Crystal	Space group	System	Theory	Remark	Result
monoclinic TiLa2CaO6	P21/c, No. 14	-1.5% uniaxial strain along [010]	DFT-LDA	-	mean atomic volume 13.0 Å^3/atom
LaNiC2	Amm2	-	WC	-	near-Fermi-level density of states (DOS, window half-width ≈ 0.2 eV) 0.525 states/eV per atom; ⟨vF⟩ 2.898 10⁵ m/s
tetragonal LiKTe	P4/nmm, No. 129	+1.5% biaxial strain in the (001) plane	rev-vdW-DF2	-	E_strain 1.430 meV/atom; mean in-plane stress σ∥ (positive = tensile) 0.567 GPa
orthorhombic Nb2TaCaO6	Amm2, No. 38	-	DFT (PBE)	doubtful	near-Fermi-level density of states (DOS, window half-width ≈ 0.2 eV) 0.290 states/eV per atom